Calculated properties

scalar-relativistic ωB97M-V predicts that the isolated neutral Cu–Mo diatomic system (lowest-energy electronic solution found, vs. two non-interacting atoms) (remark: not checked against measurements) has an interaction potential at an internuclear distance of 0.3 Å of 7822.6 eV, an interaction potential at an internuclear distance of 0.35 Å of 5257.8 eV, an interaction potential at an internuclear distance of 0.4 Å of 3648.6 eV, an interaction potential at an internuclear distance of 0.45 Å of 2598.2 eV, an interaction potential at an internuclear distance of 0.5 Å of 1906.8 eV and an interaction potential at an internuclear distance of 0.6 Å of 1032.7 eV.
scalar-relativistic ωB97M-V gives an isolated pair of neutral Kr and Zr atoms (lowest electronic state found, relative to the separate atoms) (remark: not checked against measurements) an interaction potential at an internuclear distance of 0.3 Å of 9086.3 eV, an interaction potential at an internuclear distance of 0.35 Å of 6072.7 eV, an interaction potential at an internuclear distance of 0.4 Å of 4231.8 eV, an interaction potential at an internuclear distance of 0.45 Å of 3083.6 eV, an interaction potential at an internuclear distance of 0.5 Å of 2247.7 eV and an interaction potential at an internuclear distance of 0.6 Å of 1206.7 eV.
scalar-relativistic Hartree-Fock gives the isolated neutral Na–Pd diatomic system (lowest-energy electronic solution found, vs. two non-interacting atoms) (remark: not checked against measurements) an interaction potential at an internuclear distance of 1.8 Å of 2.850 eV, an interaction potential at an internuclear distance of 2 Å of 1.144 eV and an interaction potential at an internuclear distance of 2.2 Å of 0.350 eV.
scalar-relativistic LDA predicts that the isolated neutral Cd–Re diatomic system (lowest-energy electronic solution found, vs. two non-interacting atoms) (remark: not checked against measurements; lacks spin-orbit coupling, which matters here) has an interaction potential at an internuclear distance of 1.8 Å of 8.899 eV, an interaction potential at an internuclear distance of 2 Å of 3.642 eV, an interaction potential at an internuclear distance of 2.2 Å of 1.232 eV, an interaction potential at an internuclear distance of 2.4 Å of 0.092 eV, an interaction potential at an internuclear distance of 2.6 Å of -0.345 eV and an interaction potential at an internuclear distance of 2.8 Å of -0.470 eV.